r²SCAN gives N in place of Si at the interface of Al(001) on Si(001) (1.69×10¹⁴ per cm²) (remark: another sort of site lies lower; a lone dopant may differ; an idealized interface; this method failed its lab check) an electron barrier change due to interface doping, Φ_Bn(doped) − Φ_Bn(clean) of -0.20 eV.
r²SCAN gives TaSi2(10-10)/Si(001) contact with As dopant atoms on interfacial Si sites (2D concentration of 0.56×10¹⁴ atoms per cm²) (remark: an idealized interface; this method failed its lab check) an electron barrier change due to interface doping, Φ_Bn(doped) − Φ_Bn(clean) of 0.00 eV.
r²SCAN predicts that TiSi(111)/Si(001) contact with B dopant atoms on interfacial Si sites (2D concentration of 0.56×10¹⁴ atoms per cm²) (remark: an idealized interface; this method failed its lab check) has an electron barrier change due to interface doping, Φ_Bn(doped) − Φ_Bn(clean) of 0.02 eV.
HSE06 predicts that Al in place of Si at the interface of Sc3Si5(11-20) on Si(001) (1.12×10¹⁴ per cm²) (remark: a nearly equal site gives another shift; an idealized interface; the same calculation in r2SCAN failed its lab check) has an electron barrier change due to interface doping, Φ_Bn(doped) − Φ_Bn(clean) of 0.20 eV.
HSE06 gives Te in place of As at the interface of NiAl(001) on GaAs(001) (1.56×10¹⁴ per cm²) (remark: a coarse k-mesh; a lone dopant may differ; an idealized interface; the same calculation in r2SCAN failed its lab check on Si and Ge) an electron barrier change due to interface doping, Φ_Bn(doped) − Φ_Bn(clean) of -0.26 eV.
r²SCAN gives TiSi(001)/Si(111) interface with W substituted for Ti (2D concentration of 0.49×10¹⁴ atoms per cm²) (remark: an idealized interface; this method failed its lab check) an electron barrier change due to interface doping, Φ_Bn(doped) − Φ_Bn(clean) of -0.04 eV.
r²SCAN gives Pt in place of Ti at the interface of C49-TiSi2(021) on Si(110) (0.6×10¹⁴ per cm²) (remark: another sort of site lies lower; a nearly equal site gives another shift; an idealized interface; this method failed its lab check) an electron barrier change due to interface doping, Φ_Bn(doped) − Φ_Bn(clean) of -0.01 eV.
r²SCAN predicts that B-doped type-A CoSi2/Si(111) interface (B on Si site) (2D concentration of 1.95×10¹⁴ atoms per cm²) (remark: another sort of site lies lower; a nearly equal site gives another shift; the Fermi level reaches a band edge; a lone dopant may differ; an idealized interface; this method failed its lab check) has an electron barrier change due to interface doping, Φ_Bn(doped) − Φ_Bn(clean) of 0.50 eV.
HSE06 predicts that Sb substituting for Si at the sevenfold-coordinated CoSi2(001)/Si(001) interface (2D concentration of 1.69×10¹⁴ atoms per cm²) (remark: a nearly equal site gives another shift; an idealized interface; the same calculation in r2SCAN failed its lab check) has an electron barrier change due to interface doping, Φ_Bn(doped) − Φ_Bn(clean) of -0.04 eV.
HSE06 predicts that Se in place of Si at the interface of Er3Si5(11-21) on Si(001) (1.69×10¹⁴ per cm²) (remark: another sort of site lies lower; a coarse k-mesh; a lone dopant may differ; an idealized interface; the same calculation in r2SCAN failed its lab check) has an electron barrier change due to interface doping, Φ_Bn(doped) − Φ_Bn(clean) of -0.33 eV.
r²SCAN predicts that Ge_Si at the C49-TiSi2(021)/Si(110) interface (2D concentration of 0.6×10¹⁴ atoms per cm²) (remark: an idealized interface; this method failed its lab check) has an electron barrier change due to interface doping, Φ_Bn(doped) − Φ_Bn(clean) of 0.00 eV.
r²SCAN predicts that CoSi2(111)/Si(111) interface (type B) with Pd substituted for Co (2D concentration of 0.65×10¹⁴ atoms per cm²) (remark: an idealized interface; this method failed its lab check) has an electron barrier change due to interface doping, Φ_Bn(doped) − Φ_Bn(clean) of -0.04 eV.
r²SCAN predicts that W_Ti at the C54-TiSi2(311)/Si(111) interface (2D concentration of 0.43×10¹⁴ atoms per cm²) (remark: a nearly equal site gives another shift; an idealized interface; this method failed its lab check) has an electron barrier change due to interface doping, Φ_Bn(doped) − Φ_Bn(clean) of -0.01 eV.
HSE06 gives Sb substituting for Si at the PtSi(001)/Si(001) interface (2D concentration of 0.84×10¹⁴ atoms per cm²) (remark: an idealized interface; the same calculation in r2SCAN failed its lab check) an electron barrier change due to interface doping, Φ_Bn(doped) − Φ_Bn(clean) of -0.23 eV.
r²SCAN gives Ti5Si3(10-11)/Si(001) contact with C dopant atoms on interfacial Si sites (2D concentration of 1.69×10¹⁴ atoms per cm²) (remark: another sort of site lies lower; a lone dopant may differ; an idealized interface; this method failed its lab check) an electron barrier change due to interface doping, Φ_Bn(doped) − Φ_Bn(clean) of 0.00 eV.
HSE06 predicts that CoSi2(001) contact to Si(001) with Co at half-monolayer coverage and arsenic substituted for silicon at the interface (2D concentration of 1.69×10¹⁴ atoms per cm²) (remark: a nearly equal site gives another shift; an idealized interface; the same calculation in r2SCAN failed its lab check) has an electron barrier change due to interface doping, Φ_Bn(doped) − Φ_Bn(clean) of -0.31 eV.